First-principles data

With HSE06, we obtain for Hf substituting for Sr in SrCa2Cu2 [P4/mbm] (1 in 6) (remark: doubtful: it includes the strain energy of another functional's geometry) a ΔE_sub of 1.1 eV. With LDA, we obtain for the point defect Al_Be in BeHgS₂ [P-4m2] (1/8 substitution) (remark: doubtful: it includes the strain energy of another functional's geometry) a ΔE_sub of 0.7 eV. With LDA, we obtain for the point defect In_Zn (site 1 of 3) in MgCdZn₆S₈ [P-42m] (1/12 substitution) (remark: doubtful: it includes the strain energy of another functional's geometry) a ΔE_sub of 1.7 eV. With PBEsol, we obtain for the point defect Mo_Fe in Zr₂Nb₃Fe [R-3m] (1/4 substitution) a ΔE_sub of 0.2 eV. Calculations on the point defect Hg_Zn in Pt₅PdZn₂ [Pbam] (1/8 substitution) with r²SCAN+D3(BJ) (remark: doubtful: it includes the strain energy of another functional's geometry) yield a ΔE_sub of 1.5 eV. With SevenNet-0 (machine-learned potential), we obtain for the point defect Cu_Zn in Sc₂RuZn₄ [P4/nmm] (1/16 substitution) a ΔE_sub of 0.2 eV. With HSE06, we obtain for the point defect N_O (next to 2 Te) in CaTeO₄ [Pbcn] (1/32 substitution) a ΔE_sub of 4.7 eV. Calculations on Bi substituting for Ir (site 2 of 2) in TaIr [Pmma] (site fraction 1/12) with r2SCAN yield a ΔE_sub of 3.4 eV.